DFT results

gas-phase oxidative addition Ir(MeCp) + GeH4 → IrH(GeH3)(MeCp) by ωB97X-D3(BJ) -> Hirshfeld charge on the Ir in the first reactant 0.03 e, Ge-H distance (reacting bond in the second reactant) 1.53 Å, Ge-H Mayer bond order (reacting bond in the second reactant) 0.96, Hirshfeld charge on the Ge in the second reactant 0.24 e
oxidative addition [Ir(Me-amd)(CO)] + SiH2Cl2 → [IrH(Me-amd)(SiHCl2)(CO)] in the gas phase, Me-amd: N,N'-dimethylacetamidinate by ωB97X-D3(BJ) -> Hirshfeld charge on the Ir in the first reactant 0.06 e, Si-H distance (reacting bond in the second reactant) 1.47 Å, Si-H Mayer bond order (reacting bond in the second reactant) 0.94, Hirshfeld charge on the Si in the second reactant 0.35 e